Computed values

Crystal; Space group; System; Method; Remark; Result; experimental value
TlSe-type InGaTe2; I4/mcm; +3% uniaxial strain along [100]; HSE12; -; theoretical band gap 0.41 eV; -
ZnRu₂Nb; #225; -; DFT-PBEsol; -; "lattice constant a 6.113 Å; density 10.48 g/cm³; mean distance to the nearest neighbour 2.647 Å"; -
Mn2Pd3Ge; P-3m1; at 6 GPa; DFT-PBEsol; -; volume 13.9 Å³ per atom; -
SnInPd; #160; -; SevenNet-0 (machine-learned potential); without LO-TO splitting; highest zone-center phonon frequency 153 cm⁻¹; -
PtHfS₃Te; #156; under uniaxial strain of +3% in the [0001] direction; TPSS; -; theoretical smallest direct gap 1.023 eV; -
dibismuth tritelluride; #43; biaxial ε∥ = -1%, (100) plane; PET-OMat-S (machine-learned potential); doubtful: it relaxed to a cell whose proportions differ from the given one's by over 8%; "energy relative to the unstrained cell 0.883 meV/atom; mean in-plane stress, positive in tension -0.320 GPa"; -
stannic sulfide; #227; -; DFT-PBEsol; -; theoretical smallest direct gap 1.167 eV; SnS2 (CdI2 type, P-3m1): smallest direct gap 2.88 eV (single crystal, forbidden direct transitions, optical absorption)
BaGe₃Te₄; #6; -; evGW0@r²SCAN; -; theoretical band gap 0.91 eV; -